First-principles data

According to r2SCAN, monoclinic Pd4AuBi in C2/m, #12 has an energy of formation of -0.18 eV per atom.
At the r²SCAN+rVV10 level, orthorhombic KCaBr3 in Cmcm, #63 shows an energy of formation of -2.21 eV per atom.
According to r2SCAN, tetragonal La2Ir4Sn3Sb in P-4m2, #115 has an energy of formation of -0.70 eV per atom.
According to r²SCAN+rVV10, Rb2ErTmSe4 in P2/m has an energy of formation of -2.03 eV per atom.
According to r²SCAN+rVV10, Na2SO4·8H2O in P-1 has an energy of formation of -1.28 eV per atom.
According to r²SCAN+rVV10, Rb2AuTaTe4 in Fddd has an energy of formation of -0.72 eV per atom.
According to r2SCAN, orthorhombic CaRhPdAl5 in Imm2, #44 has an energy of formation of -0.68 eV per atom.
At the r2SCAN level, NbRh7 in Fm-3m shows an energy of formation of -0.26 eV per atom.
At the r2SCAN level, tetragonal Zr8Sn in I4/mmm, #139 shows an energy of formation of -0.15 eV per atom.
According to r²SCAN+rVV10, La3PSe2 in Immm has an energy of formation of -2.18 eV per atom.
According to r²SCAN+rVV10, monoclinic C11H9AgCl4N2O2 in P21, #4 has an energy of formation of -0.19 eV per atom.
At the r²SCAN+rVV10 level, monoclinic Hg5I2 in C2/m, #12 shows an energy of formation of -0.15 eV per atom.
At the r2SCAN level, tetragonal Mg2TiPd3 in P4/mmm, #123 shows an energy of formation of -0.65 eV per atom.
At the r2SCAN level, cubic LiIrAl2 in Fm-3m, #225 shows an energy of formation of -0.78 eV per atom.
According to r²SCAN+rVV10, CaHCl2 in C2/m has an energy of formation of -2.07 eV per atom.
According to r²SCAN+rVV10, monoclinic C10H16I2N2O2 in P21/c, #14 has an energy of formation of -0.31 eV per atom.
According to r²SCAN+rVV10, orthorhombic Cs7TaAs4 in Pmn21, #31 has an energy of formation of -0.64 eV per atom.
At the r2SCAN level, tetragonal Y2RuSn in P4/mmm, #123 shows an energy of formation of -0.56 eV per atom.
At the r2SCAN level, tetragonal Hf3FeRu4 in P4/mmm, #123 shows an energy of formation of -0.61 eV per atom.
According to r²SCAN+rVV10, triclinic C20H24CuN18O8 in P-1, #2 has an energy of formation of -0.08 eV per atom.
According to r2SCAN, orthorhombic Sr6In2Ga in Fmmm, #69 has an energy of formation of -0.35 eV per atom.
At the r2SCAN level, triclinic Na4SnO4 in P-1, #2 shows an energy of formation of -1.71 eV per atom.
According to r2SCAN, tetragonal Ti4Co5In in P4/mmm, #123 has an energy of formation of -0.34 eV per atom.
At the r²SCAN+rVV10 level, tetragonal KMnP in P4/nmm, #129 shows an energy of formation of -0.70 eV per atom.